First-principles data

BiIr2Zr2Sb in P-4m2; PBEsol (remark: doubtful); static permittivity 23.9
Mg2SiGeAs4 in I-4; LDA; hole mass (harmonic mean over directions) 0.203 m_e; shear modulus (Hill average) 27.37 GPa; Young's modulus (Hill average) 71.70 GPa; highest zone-centre vibration of the computed cell 386.1 cm⁻¹; energy of mixing from MgSiAs2 and MgGeAs2 in the I-42d structure -0.414 meV/atom; Poisson's ratio (Hill average) 0.310
PbPtLi2Sr in I4mm; BEEF-vdW; density of states within about 0.2 eV of the Fermi level 0.400 states/eV per atom
ordered Hg0.75Mg0.25S in P-43m; PBEsol; volume 24.6 Å³/atom
GaMoW in I4mm; r2SCAN; density 12.61 g/cm³; mean distance to the nearest neighbour 2.694 Å; lattice constant a 3.259 Å; lattice constant c 8.667 Å; mean distance from the W site to its 10 nearest neighbours 2.749 Å
Nb2Pt3 in I4/mmm; r2SCAN; volume 16.6 Å³/atom
Hf3ZrO8 in Pm; AM05; hole mass (harmonic mean over directions) 1.092 m_e
CaSr3N2F2 in R-3m; r2SCAN; density 4.231 g/cm³; mean distance to the nearest neighbour 2.543 Å; lattice constant a 7.387 Å; lattice constant c 18.38 Å; mean distance from Sr to its 6 nearest neighbours 2.627 Å; mean distance from Ca to its 6 nearest neighbours 2.644 Å
BiTaNa2O6 in R3, (10-10) plane strained biaxially by -0.8%; DD-r²SCANH; calculated band gap 3.37 eV
AgTa2Br12 in P-1; LDA; density of states within about 0.4 eV of the Fermi level 0.332 states/eV per atom
CuAg2C3N3S3 in Cm, +1.2% biaxial strain in the (001) plane; HSE12s; volume 22.1 Å³/atom
In4CuNi in P4/mmm, at 6 GPa; HSE06; lowest optical phonon at the zone centre (negative if imaginary) 83.08 cm⁻¹